According to PBE0, CdMgHg2STe3 (Pm) (remark: doubtful: it includes the strain energy of another functional's geometry) has an E_mix (ref. CdHg3STe3 and CdMg3STe3, both Pmm2) of 6.590 meV per atom.